First-principles data

At the HSE06 level, monoclinic Bi9 I2 (space group No. 11) (structure optimized with r2SCAN, axes chosen so that c > a > b) (remark: without dispersion, so weakly bound layers or chains may lie too far apart) shows a resistivity-mean free path product ρλ in the constant-λ approximation (from the orientationally averaged conductivity) of 63.7 ×10⁻¹⁶ Ω m².
At the PBEsol level, TiP-type ZrAs (r2SCAN-relaxed structure) shows a (ρ₀λ)_a, constant mean free path of 24.8 ×10⁻¹⁶ Ω m², a ρλ along the c axis at constant λ of 39.1 ×10⁻¹⁶ Ω m² and a resistivity-mean free path product ρλ in the constant-λ approximation (from the orientationally averaged conductivity) of 28.3 ×10⁻¹⁶ Ω m².
At the HSE06 level, monoclinic In1 Pt2 Sr2 (space group No. 15) (structure optimized with r2SCAN, axes chosen so that a > c > b) shows a resistivity-mean free path product ρλ in the constant-λ approximation (from the orientationally averaged conductivity) of 40.7 ×10⁻¹⁶ Ω m².
According to r2SCAN, Ti5Si3 (space group P63/mcm) (r2SCAN structure) has a (ρ₀λ)_a, constant mean free path of 27.0 ×10⁻¹⁶ Ω m², a ρλ along the c axis at constant λ of 16.2 ×10⁻¹⁶ Ω m² and a resistivity-mean free path product ρλ in the constant-λ approximation (from the orientationally averaged conductivity) of 22.1 ×10⁻¹⁶ Ω m².
According to HSE06, orthorhombic Pd2 Zn1 (space group No. 62) (structure optimized with r2SCAN, axes chosen so that c > a > b) has a (ρ₀λ)_a, constant mean free path of 15.1 ×10⁻¹⁶ Ω m², a product of bulk resistivity and electron mean free path for current along b, with constant mean free path of 26.2 ×10⁻¹⁶ Ω m², a ρλ along the c axis at constant λ of 16.3 ×10⁻¹⁶ Ω m² and a resistivity-mean free path product ρλ in the constant-λ approximation (from the orientationally averaged conductivity) of 18.1 ×10⁻¹⁶ Ω m².
According to HSE06, L10 PdCd (r2SCAN-relaxed structure) has a (ρ₀λ)_a, constant mean free path of 14.7 ×10⁻¹⁶ Ω m², a ρλ along the c axis at constant λ of 8.56 ×10⁻¹⁶ Ω m² and a resistivity-mean free path product ρλ in the constant-λ approximation (from the orientationally averaged conductivity) of 11.9 ×10⁻¹⁶ Ω m².
At the r2SCAN + spin-orbit coupling level, BaPd (space group Cmcm) (r2SCAN structure, axes a < c < b) shows a (ρ₀λ)_a, constant mean free path of 148 ×10⁻¹⁶ Ω m², a product of bulk resistivity and electron mean free path for current along b, with constant mean free path of 129 ×10⁻¹⁶ Ω m², a ρλ along the c axis at constant λ of 68.4 ×10⁻¹⁶ Ω m² and a resistivity-mean free path product ρλ in the constant-λ approximation (from the orientationally averaged conductivity) of 103 ×10⁻¹⁶ Ω m².
According to HSE06, tetragonal Ba1 Mg2 Sn2 (space group No. 129) (r2SCAN-relaxed structure) has a (ρ₀λ)_a, constant mean free path of 34.4 ×10⁻¹⁶ Ω m², a ρλ along the c axis at constant λ of 681 ×10⁻¹⁶ Ω m² and a resistivity-mean free path product ρλ in the constant-λ approximation (from the orientationally averaged conductivity) of 50.3 ×10⁻¹⁶ Ω m².
At the TASK level, Li2MgIn (space group Fm-3m) (remark: not checked against measurements) shows a ρ₀λ product (constant mean free path approximation) of 12.5 ×10⁻¹⁶ Ω m².
According to HSE06, ZrPtGe (space group Pnma) (r2SCAN structure, axes b < a < c) (remark: its Fermi surface is small, so slight doping could change this greatly) has a (ρ₀λ)_a, constant mean free path of 260 ×10⁻¹⁶ Ω m², a product of bulk resistivity and electron mean free path for current along b, with constant mean free path of 128 ×10⁻¹⁶ Ω m², a ρλ along the c axis at constant λ of 242 ×10⁻¹⁶ Ω m² and a resistivity-mean free path product ρλ in the constant-λ approximation (from the orientationally averaged conductivity) of 190 ×10⁻¹⁶ Ω m².
At the LAK level, tetragonal Si1 Ta2 (space group No. 140) (r2SCAN-relaxed structure) shows a (ρ₀λ)_a, constant mean free path of 17.8 ×10⁻¹⁶ Ω m², a ρλ along the c axis at constant λ of 13.5 ×10⁻¹⁶ Ω m² and a resistivity-mean free path product ρλ in the constant-λ approximation (from the orientationally averaged conductivity) of 16.1 ×10⁻¹⁶ Ω m².
According to LAK, hexagonal Hf1 Ni3 (space group No. 194) (r2SCAN-relaxed structure) has a (ρ₀λ)_a, constant mean free path of 62.8 ×10⁻¹⁶ Ω m², a ρλ along the c axis at constant λ of 24.7 ×10⁻¹⁶ Ω m² and a resistivity-mean free path product ρλ in the constant-λ approximation (from the orientationally averaged conductivity) of 41.4 ×10⁻¹⁶ Ω m².